{"compound": "bare Ir(111)", "system": "reacted AlH3(NMe3) (split into C3H9AlN (on Ir) and 3 × H (on Ir)), coverage 0.98 per nm²", "method": "r2SCAN on r2SCAN+rVV10 geometries", "remark": "other products may be lower", "work function with the adsorbate [eV]": 2.62}
{"compound": "α-Al2O3", "system": "complex of an aluminum vacancy defect and hydrogen at an interstitial site, charge 0, spin 1, about C1 symmetry, nucleus: Al with 6 O at 1.83 to 1.96 Å, 1.87 Å from the atom with the most spin", "method": "HSE06 hybrid DFT", "remark": "the ground state is unsure; the isotropic part lacks core polarization", "isotropic ²⁷Al hyperfine coupling a [MHz]": -12.6, "axial ²⁷Al hyperfine coupling b (A∥ = a + 2b) [MHz]": 0.66}
{"compound": "gas-phase reaction NH3 + cyclo[CH2SiH2CH2SiH2] → CH3SiH2CH2SiH2NH2", "system": "second reactant: a molecular model of a carbosilane ring of two Si; surface modeled: a low-k organosilicate", "method": "ωB97M-V//ωB97X-D3(BJ)", "remark": "not checked against measurements", "reaction enthalpy at 298 K [kJ/mol]": -130.4, "Gibbs energy of reaction at 100 °C and 1 bar [kJ/mol]": -87.2, "Gibbs energy of reaction at 200 °C and 1 bar [kJ/mol]": -75.4, "Gibbs energy of reaction at 300 °C and 1 bar [kJ/mol]": -63.6, "Gibbs energy of reaction at 400 °C and 1 bar [kJ/mol]": -52.0}
{"compound": "originally adsorbate-free Si(111) in the (2×2) adatom/rest-atom reconstruction, with 15.6 H nm⁻² added by adsorption", "system": "1.53 nm² cell", "method": "r2SCAN+rVV10", "remark": "a rebuilt layer, which a real surface needn't reach", "number of broken back bonds in the cell": 12}
{"compound": "3C-SiC (F-43m) with Ga on 3.12% of the C sites (1.5×10²¹ cm⁻³)", "system": "periodic array of neutral dopants, at the undoped r2SCAN lattice, no spin-orbit coupling", "method": "TASK on r2SCAN geometries", "remark": "not checked against measurements; the valence band edge is ill-defined", "calculated mean energy of the lowest minority-spin impurity band in the gap (above the valence band edge) [eV]": 0.90, "calculated bottom of the lowest minority-spin impurity band in the gap (above the valence band edge) [eV]": 0.73, "calculated top of the lowest minority-spin impurity band in the gap (above the valence band edge) [eV]": 1.40, "filling of the lowest minority-spin impurity band in the gap [%]": 96, "share on Ga of the lowest minority-spin impurity band in the gap [%]": 32, "share on Ga's neighbors of the lowest minority-spin impurity band in the gap [%]": 26}
{"compound": "methylated amorphous SiO2 as a model for SiOCH, with 2.8 Si–CH3 nm⁻² and 1.4 OH nm⁻²", "system": "reaction OH* + CF3C2H4SH → C3H4F3S* + H2O, 1.45 nm² cell", "method": "r2SCAN+rVV10", "remark": "one patch of a glass that a learned potential made; the slab may have a lower form", "H-O distance at the transition state (a bond that the reaction forms) [Å]": 1.11, "Si-S distance at the transition state (a bond that the reaction forms) [Å]": 2.45, "S-H distance at the transition state (a bond that the reaction breaks) [Å]": 1.77, "Si-O distance at the transition state (a bond that the reaction breaks) [Å]": 1.79, "lower bound on the transition state's imaginary frequency [cm-1]": 511, "zero-point correction to the transition-state energy (relative to the separated reactants) [eV]": -0.01}
{"compound": "the reaction Mo(NH2)F6* → Mo(NH2)F5* + F* on Mo/N-terminated β-Mo2N(001)", "method": "harmonic transition-state theory on rev-vdW-DF2", "remark": "this method missed its lab check on barriers; the program warned about an electronic state", "log10 of the forward rate constant in s⁻¹ (200 °C)": 12.2, "log10 of the forward rate constant in s⁻¹ (300 °C)": 12.4, "log10 of the forward rate constant in s⁻¹ (400 °C)": 12.6, "log10 of the backward rate constant in s⁻¹ (300 °C, per site at unit coverages)": 3.0}
{"compound": "amorphous oxide of In and Ga in the atomic ratio 1:2", "system": "O atom (bonded to 1 In and 3 Ga; to 1 In and 2 Ga without the defect; 3.02 Å from the defect) at interstitial H (charge -1; as a hydroxyl; nearest metals Ga at 2.3 Å, Ga at 2.5 Å, In at 2.7 Å, Ga at 2.9 Å and In at 3.1 Å)", "method": "r2SCAN meta-GGA", "remark": "such values missed their lab check; a learned potential made the glass; metals trap two of the electrons, and in HSE06 such forms are almost never as stable as charge +1", "quadrupole coupling C_Q of ¹⁷O [MHz]": -3.63, "field-gradient asymmetry η": 0.15}